DFT results

We ran transition-state theory on r²SCAN+rVV10 (no better than guessing on published processes) on the initial uptake of Mo(C6H6)2 after the inhibitor acetic acid (100 Pa; a full layer wherever it stays) on clean W(110) vs. a-Si₃N₄ bearing 4.3 NH₂/nm² and 4.3 NH/nm² (gas-phase precursor at a pressure of 10 Pa) (remark: this method missed its lab check on sticking probabilities; first steps on ideal surfaces, not a film's selectivity; one patch of a glass that a learned potential made; the limits are for a further step that takes 1 s or no time; the slab has a lower form; this approach missed its lab check on selectivity; uptake on Si3N4 is rough; uptake on W(110) is rough) and found that its lower limit of the common logarithm of the W(110)-to-Si₃N₄ uptake-rate ratio at 150 °C is -21.7 and its upper limit of log10(R_W(110)/R_Si₃N₄) for uptake at 150 °C is -11.8.